Simulation summary

Compound & Case & Theory & Remark & Result \\
\hline
amorphous SiO2 with 4.1 OH per nm² & etch step (*O)3Si(OH) + H3PO4(g) → (*O)2Si(OH)(OPO(OH)2) + *OH (H3PO4 breaking the Si-O back bond), at the Si that starts bonded to O at 1.59, O at 1.62, O at 1.64 and O at 1.65 Å, whose 1.65 Å bond breaks, 1.45 nm² cell & r2SCAN+rVV10 & one patch of a glass that a learned potential made; one site of one small amorphous model; the surface is metastable, as it has a lower form; charges from the smooth valence density & AIM atomic charge of the reacting Si at the TS geometry 3.23 e; AIM atomic charge of the reacting H at the TS geometry 0.70 e \\
β-Si3N4(0001), bare & reaction Hf(NEtMe)4 → Hf(NEtMe)3* + NEtMe* (dissociative adsorption), slab model with a 1.50 nm² lateral cell & r2SCAN+rVV10 & - & qB(reacting Si, TS) 3.17 e; qB(reacting Hf, TS) 2.40 e \\